Calculated properties

At the PET-MAD-S 1.6+D3(BJ) (machine-learned potential) level, Ga3SeS2 (space group C2/m) (-0.8% biaxial strain in the (010) plane) shows a cell volume per atom of 22.1 Å3/atom. At the MEAM (force field) level, L12 TiPt3 (space group Pm-3m) (+1.2% biaxial strain in the (001) plane) (remark: without LO-TO splitting) shows a highest-frequency Γ mode without LO–TO splitting of 303 cm-1. At the r2SCAN+D3(BJ) level, cubic perovskite BiAlO3 (space group Pm-3m) shows a calculated energy gap of 2.11 eV. According to PBEsol, hexagonal GaCoHf (space group P-62m) ((10-10)-plane biaxial strain: -1.5%) has a unit-cell parameter c of 3.212 Å, a calculated density of 11.79 g cm⁻³, an average nearest-neighbor distance ⟨dNN⟩ of 2.505 Å, a minimum first-shell coordination distance d_min of Hf of 2.603 Å, a first-shell Hf bond distance (max.) of 2.915 Å and a lattice strain Δd/d0 of the (10-10) planes of 1.383 %.